DFT results

the Σ25 (430)[001] symmetric tilt grain boundary in diamond-cubic Ge
functional: DFT (r2SCAN)
remark: may depend on the cell's size
shortest Ge-Ge distance: 2.39 Å